First-principles data

HfMoGe4 (C2/m) was studied in SG4, where its electronic density of states near the Fermi level (within about 0.2 eV) equals 0.298 states/eV per atom. FeMn3Ni2 (P4/mmm, #123) (-3% biaxial strain in the (110) plane) was studied in PBEsol, where its electronic density of states near the Fermi level (within about 0.2 eV) equals 1.011 states/eV per atom, its degree of spin polarisation around EF equals 8.71 %, its largest single-site spin moment (m_max) equals 3.253 Bohr magnetons, its total energy per atom referenced to zero strain equals 24.97 meV/atom and its half-trace of the in-plane stress tensor (compression negative) equals -12.51 GPa. Within r2SCAN+SOC, C2Ti3 (R-3c, #167) (on the lattice of Mo3C2) is found to have an electronic density of states near the Fermi level (within about 0.2 eV) of 0.573 states/eV per atom. Within r²SCAN, BaPtSiZn2 (I4mm, #107) is found to have an electronic density of states near the Fermi level (within about 0.2 eV) of 0.385 states/eV per atom. AlSiTi (P-62m, #189) was studied in r²SCAN, where its electronic density of states near the Fermi level (within about 0.2 eV) equals 0.778 states/eV per atom. Cd2GaZr (I4/mmm, #139) (on the lattice of ZrGaTl2) was studied in PBEsol, where its electronic density of states near the Fermi level (within about 0.2 eV) equals 0.856 states/eV per atom and its mean Fermi speed equals 4.092 10⁵ m/s. Within vdW-DF3-opt2, NiSiY2 (Amm2, #38) (on the lattice of Y2IrSi) is found to have an electronic density of states near the Fermi level (within about 0.2 eV) of 0.943 states/eV per atom and a mean Fermi speed of 2.219 10⁵ m/s. B2 InPd (-1% biaxial strain in the (111) plane) was studied in r²SCAN, where its electronic density of states near the Fermi level (within about 0.2 eV) equals 0.306 states/eV per atom, its mean Fermi speed equals 11.29 10⁵ m/s, its total energy per atom referenced to zero strain equals 1.997 meV/atom and its half-trace of the in-plane stress tensor (compression negative) equals -2.196 GPa.